Simulation summary

With r²SCAN, we obtain for Zr3GeO8 [P-43m] (remark: doubtful: the cell and its end members may not have kept one structure) a ΔH_mix relative to GeO2 (Pbcn) and ZrO2 (Pbcn) of -52.68 meV atom⁻¹.